{"compound": "Cr1 O5 Ru1", "space_group": "#85", "method": "r2SCAN+rVV10", "magnetization M [μB/atom]": 0.00}
{"compound": "As2 La1 Ti1", "space_group": "#166", "method": "r2SCAN+rVV10", "remark": "the magnetic order is undecided", "magnetization M [μB/atom]": 0.00}
{"compound": "Al2 La1 V1", "space_group": "#2", "method": "DFT (r2SCAN)", "atomic volume [Å^3/atom]": 20.4}
{"compound": "Fe1 O4 Si1 Sr1", "space_group": "#62", "method": "r2SCAN+U", "ΔH_f [eV per atom]": -2.79}
{"compound": "PON", "space_group": "I212121", "method": "diffusion Monte Carlo on cohesion (with LDA's fixed nodes, against r2SCAN)", "DMC correction to E_coh [eV per atom]": -0.05}
{"compound": "Co2 O5 Sb2", "space_group": "#14", "method": "r2SCAN+U+rVV10", "maximum atomic magnetic moment μ_max [μB]": 2.56, "saturation magnetization [T]": 0.00, "energetic preference for ferromagnetism over the lowest-lying alternative ordering [meV per magnetic atom]": -25}
{"compound": "Ba2OTe", "space_group": "Cmcm", "method": "DFT (r2SCAN)", "theoretical density [g/cc]": 5.14, "atomization energy per atom [eV per atom]": 4.70}
{"compound": "TlAuSe", "space_group": "Pnma", "method": "optB86b-vdW", "magnetization M [μB/atom]": 0.00}
{"compound": "V2CrTcNiAlB4", "space_group": "Pmm2", "method": "DFT (r2SCAN)", "rigidity modulus [GPa]": 169, "Young's modulus E [GPa]": 416}
{"compound": "SrTiInSi2", "space_group": "Cmcm", "method": "DFT (r2SCAN)", "ΔH_f [eV per atom]": -0.31}
{"compound": "Al5 C6 Cr1 Ta12", "space_group": "#189", "method": "DFT (r2SCAN)", "ΔH_f [eV per atom]": -0.53}
{"compound": "Mo2 O6 Sb1", "space_group": "#136", "method": "r2SCAN+U", "atomic volume [Å^3/atom]": 11.8}